Crystal & Symmetry & Functional & Mean atomic volume [Å^3/atom] \\
\hline
Sr2HfZrS2O4 & I4/m & MACE-MPA-0 (machine-learned potential) & 17.1 \\